We ran hybrid DFT (HSE06) on La4Lu2O9 in P-3m1, trigonal and found that its theoretical density is 7.663 g/cm³, its mean distance to the closest neighbouring atom is 2.341 Å, its cell parameter a is 3.815 Å, its unit-cell parameter c is 18.05 Å and its mean bond length between the Lu site and its 4 nearest neighbours is 2.240 Å.
When Mg5Cu in P-62m is calculated with DFT-LDA, the ΔHf is 0.0 eV atom⁻¹.
We ran hybrid DFT (HSE06) on In3Ga2AsSb4 in R3m, rhombohedral (-1.5% [0001] uniaxial strain) and found that its theoretical E_gap is 0.2 eV.
When BaLa3Pd in Pm-3m, cubic is calculated with DFT (PBEsol), the bulk modulus is 35 GPa.
When AlSn3Cu2 in Fmm2, orthorhombic is calculated with MACE-MPA-0 (machine-learned potential), the volume is 20 Å3/atom.
When SrSiN2 in I-42d, tetragonal is calculated with HSE06+BSE, the binding energy Eb of the lowest-energy direct exciton is 0.396 eV, the lowest dipole-allowed exciton energy is 4.407 eV and the BSE refractive index at 589 nm is 2.357.
When Zn3Al in C2/m is calculated with optB88-vdW, the density of states N(E) averaged over approximately EF ± 0.2 eV is 0.285 states/eV per atom, the avg. Fermi velocity vF is 13.64 10⁵ m/s, the isotropic shear modulus μ (Hill approximation) is 20.52 GPa, the aggregate Young's modulus Y (VRH) is 56.32 GPa, the polycrystalline Poisson's ratio ν (Hill average) is 0.372 and the speed of sound (longitudinal, polycrystalline) is 4.079 km/s.
We ran hybrid DFT (HSE06) on Ta4GaInC2 in P-6m2, hexagonal and found that its density of states N(E) averaged over approximately EF ± 0.2 eV is 0.317 states/eV per atom.
We ran DFT (PBEsol) on In4As3Bi in Amm2, orthorhombic and found that its volume is 30 Å3/atom.
When HfRh2Co in P4/mmm, tetragonal is calculated with DFT (r2SCAN), the density of states N(E) averaged over approximately EF ± 0.2 eV is 0.525 states/eV per atom, the avg. Fermi velocity vF is 4.601 10⁵ m/s, the spin polarization near EF is -46.65 % and the highest spin moment of any atom is 2.080 μ_B.
We ran DFT (r2SCAN) on SrCuH3 in Cmc21 (at 2.5 GPa) and found that its min. optical phonon freq. at Γ (imag. as negative) is 105.0 cm^-1, its mean high-frequency relative permittivity is 5.744 and its orientationally averaged refractive index in the long-wavelength limit is 2.397.
We ran DFT (r2SCAN) on Sn6PbSi3 in R3m, rhombohedral and found that its single-crystal elastic constant C33 is 102.7 GPa, its single-crystal elastic constant C44 is 25.25 GPa, its polycrystalline Poisson's ratio ν (Hill average) is 0.267, its speed of sound (longitudinal, polycrystalline) is 3.957 km/s, its polycrystalline shear wave velocity is 2.233 km/s and its Debye temperature (elastic) is 235.4 K.
We ran GFN1-xTB (tight binding) on Pb4SnSe2Te3 in R3m, rhombohedral (biaxially strained by -1.5% in the (0001) plane) and found that its min. optical phonon freq. at Γ (imag. as negative) is 33.82 cm^-1.
We ran DFT (PBEsol) on MgCd2HgTe4 in Pm, monoclinic and found that its theoretical E_gap is 0.5 eV.
We ran hybrid DFT (HSE06) on Al3PAsSb in P3m1, trigonal ((11-20) plane strained biaxially by +2.4%, remaining dimensions unchanged) and found that its theoretical direct band gap is 1.062 eV.
We ran DFT (r2SCAN) on CsRbAg2Se2 in P4mm (on the lattice of CsRbNa2Se2) and found that its theoretical E_gap is 1.1 eV.